Simulation summary

a-InGaZnO (In:Ga:Zn = 2:3:1), Ga atom (bonded to 4 O; 3.45 Å from the defect) at an O vacancy holding one H (charge +1; as H on metal; the missing O was bonded to 1 In, 1 Ga and 1 Zn; nearest metals In at 1.7 Å, Zn at 2.1 Å, Ga at 2.4 Å, In at 3.2 Å and In at 3.4 Å) | r2SCAN (remark: not checked against measurements; a learned potential made the glass; includes a lasting rearrangement of the glass; without the cell's charged background, about 0.2 eV higher per unit of positive charge; with the core hole its sign may differ) | initial-state Ga 1s core-level shift (CLS) from the mean Ga binding energy in the defect-free film -0.17 eV | initial-state Ga 1s core-level shift (CLS) from the same atom's binding energy in the pristine structure -0.09 eV
a-Ga-Zn-O (cation ratio Ga:Zn = 5:1), Ga atom (bonded to 5 O; to 4 O without the defect; 3.57 Å from the defect) at interstitial H (charge -1; as a hydroxyl; nearest metals Ga at 2.2 Å, Zn at 2.5 Å, Ga at 2.5 Å, Ga at 2.7 Å and Ga at 3.1 Å) | r2SCAN (remark: not checked against measurements; a learned potential made the glass; metals trap two of the electrons; includes a lasting rearrangement of the glass; without the cell's charged background, about 0.2 eV higher per unit of positive charge; with the core hole its sign may differ) | initial-state Ga 1s core-level shift (CLS) from the mean Ga binding energy in the defect-free film -0.62 eV | initial-state Ga 1s core-level shift (CLS) from the same atom's binding energy in the pristine structure -0.49 eV
a-In-Ga-O (cation ratio In:Ga = 1:2), Ga atom (bonded to 5 O; 3.49 Å from the defect) at an O vacancy holding one H (charge +1; as H on metal; the missing O was bonded to 3 Ga; nearest metals Ga at 1.6 Å, Ga at 2.8 Å, Ga at 2.9 Å, In at 3.1 Å and Ga at 3.5 Å) | r2SCAN (remark: not checked against measurements; a learned potential made the glass; without the cell's charged background, about 0.2 eV higher per unit of positive charge; with the core hole its sign may differ) | initial-state Ga 1s core-level shift (CLS) from the mean Ga binding energy in the defect-free film 0.01 eV | initial-state Ga 1s core-level shift (CLS) from the same atom's binding energy in the pristine structure -0.05 eV
a-In-Ga-O (cation ratio In:Ga = 1:5), Ga atom (bonded to 4 O; 3.25 Å from the defect) at an O vacancy holding one H (charge -1; as H on metal; the missing O was bonded to 3 Ga; nearest metals Ga at 1.9 Å, Ga at 2.1 Å, Ga at 2.2 Å, Ga at 3.2 Å and Ga at 3.3 Å) | r2SCAN (remark: not checked against measurements; a learned potential made the glass; metals trap two of the electrons, and in HSE06 such forms are almost never as stable as charge +1; without the cell's charged background, about 0.2 eV higher per unit of positive charge; with the core hole its sign may differ) | initial-state Ga 1s core-level shift (CLS) from the mean Ga binding energy in the defect-free film -0.12 eV | initial-state Ga 1s core-level shift (CLS) from the same atom's binding energy in the pristine structure 0.00 eV